According to MACE-MPA-0 (machine-learned potential), trigonal BiCaAsO6 [P312, No. 149] has an atomic volume of 14 Å^3/atom.

At the DFT (PBEsol) level, Cu4In3Sn3Sb2 [Cm] shows an atomic volume of 22 Å^3/atom.

At the r2SCAN-L level, cubic In4Pt3Pd [Im-3m, No. 229] shows an atomic volume of 18 Å^3/atom.

At the SevenNet-l3i5 (machine-learned potential) level, RbAgO2 [Pmmm] shows an atomic volume of 19 Å^3/atom.

At the PET-OMat-S (machine-learned potential) level, V5W4Cr [P4/mmm] shows an atomic volume of 14 Å^3/atom.

According to DFT-LDA, tetragonal Al2CuNi3 [P4/mmm, No. 123] has an atomic volume of 11 Å^3/atom.

According to DFT-LDA, SnGe3 [R3m] has an atomic volume of 26 Å^3/atom.

According to PET-OMat-S+D3(BJ) (machine-learned potential), monoclinic TiCsTe2 [C2/c, No. 15] has an atomic volume of 40 Å^3/atom.

According to r2SCAN meta-GGA, monoclinic AuAsTe [C2/m, No. 12] has an atomic volume of 26 Å^3/atom.

According to r2SCAN meta-GGA, orthorhombic ZnCu3Ba4 [Pmm2, No. 25] (remark: doubtful: it relaxed to a cell whose proportions differ from the given one's by over 8%) has an atomic volume of 35 Å^3/atom.

According to DFT (PBEsol), YPtAl [Pnma] has an atomic volume of 19 Å^3/atom.

At the PET-MAD-S 1.6+D3(BJ) (machine-learned potential) level, tetragonal GaCuZnBeS4 [I-4, No. 82] shows an atomic volume of 17 Å^3/atom.

At the PET-MAD-S 1.6 (machine-learned potential) level, triclinic Hg2MgSe2S [P1, No. 1] shows an atomic volume of 27 Å^3/atom.

According to DFT (PBEsol), orthorhombic Au2NpGe2 [Fmmm, No. 69] (remark: not the ground state) has an atomic volume of 19 Å^3/atom.

According to r2SCAN meta-GGA, tetragonal Al8Ag [I4/mmm, No. 139] has an atomic volume of 16 Å^3/atom.

According to rev-vdW-DF2, triclinic Hg3P2Cl2 [P-1, No. 2] has an atomic volume of 27 Å^3/atom.

At the MACE-MPA-0 (machine-learned potential) level, monoclinic IrSrO4 [C2/c, No. 15] shows an atomic volume of 15 Å^3/atom.

At the r2SCAN+D3(BJ)-ATM level, orthorhombic Zn2BeS3 [Imm2, No. 44] shows an atomic volume of 18 Å^3/atom.

At the r2SCAN meta-GGA level, trigonal Ca2H3Br [P-3m1, No. 164] shows an atomic volume of 15 Å^3/atom.

At the r2SCAN+SOC level, hexagonal Ga3Cu2Sc [P6/mmm, No. 191] shows an atomic volume of 15 Å^3/atom.

According to PET-OMat-S (machine-learned potential), tetragonal Co2RbSe2 [I4/mmm, No. 139] has an atomic volume of 21 Å^3/atom.

According to HSE06 hybrid DFT, monoclinic Ni8Pt2FeMn [C2/m, No. 12] has an atomic volume of 12 Å^3/atom.

According to PET-OMat-S (machine-learned potential), tetragonal AlVSrS4 [P4/nbm, No. 125] has an atomic volume of 25 Å^3/atom.

At the DFT (PBEsol) level, orthorhombic Bi2CoLa4 [Cmmm, No. 65] shows an atomic volume of 29 Å^3/atom.